Q: What does r2SCAN give for oxygen trapped by the titanium vacancy in Ti3SiC2 [P6_3/mmc, #194] (lowest-energy Ti site, O coordinated by 3 Ti, one Si atom moved from its own sublattice to the Ti sublattice)?
A: The shortest oxygen-titanium distance is 1.97 Å and the O offset from the closest perfect-lattice Si position (a vacancy) is 0.96 Å.